Simulation summary

decomposition of adsorbed Al(CH$_3$CH(CH$_2$)CH$_3$)3I to adsorbed Al(CH$_3$CH(CH$_2$)CH$_3$)3 and an adsorbed I atom on the Al-terminated (001) surface of θ-CuAl$_2$ / optB88-vdW//rev-vdW-DF2 (remark: the same calculation in rev-vdW-DF2 missed its lab check) / activation barrier from the adsorbed reactant: 0.42 eV
reaction Mo(PhMe)2* → Mo(cyclo[C(CH2)CHCHCHCHCH])(PhMe)* + H* on Mo(110) / rev-vdW-DF2 (remark: this method missed its lab check) / activation barrier from the adsorbed reactant: 0.41 eV / energy of the transition state relative to the gas-phase reactant: -1.65 eV
SiCl$_2$(CH$_3$)$_2$(a) → SiCl(CH$_3$)$_2$(a) + Cl(a) on the Ni(111) facet / RPBE//rev-vdW-DF2 (remark: further bonds break past the saddle; the reactant is unbound in this method, so this means little) / activation barrier from the adsorbed reactant: 0.94 eV
CCCHO(a) → CCCO(a) + H(a) on the Ru(10$\bar{1}$5) facet / optB88-vdW//rev-vdW-DF2 (remark: the same calculation in rev-vdW-DF2 missed its lab check) / activation barrier from the adsorbed reactant: 0.60 eV
dissociation of adsorbed HCl into Cl and H adatoms on Si-terminated PtSi(011) (lattice constants b < a < c) / rev-vdW-DF2 (remark: this method missed its lab check) / activation barrier from the adsorbed reactant: 0.14 eV / energy of the transition state relative to the gas-phase reactant: -0.11 eV
the reaction RhF4* → RhF3* + F* on Rh(111) / rev-vdW-DF2 (remark: this method missed its lab check) / activation barrier from the adsorbed reactant: 0.63 eV
decomposition of adsorbed Ti(HBr)NBr$_3$ to adsorbed TiNBr$_3$ and adsorbed HBr on N/Ti-terminated TiN(100) / optB88-vdW//rev-vdW-DF2 (remark: the same calculation in rev-vdW-DF2 missed its lab check; freeing the products takes more than this barrier; only an estimate, as no saddle converged; a reactant or product has no intact minimum) / activation barrier from the adsorbed reactant: 0.16 eV
the reaction Mo(NH2)I4* → Mo(HI)(NH)I3* on Mo/N-terminated β-Mo2N(001) / r²SCAN+rVV10//rev-vdW-DF2 (remark: the same calculation in rev-vdW-DF2 missed its lab check; only an estimate, as no saddle converged) / activation barrier from the adsorbed reactant: 1.85 eV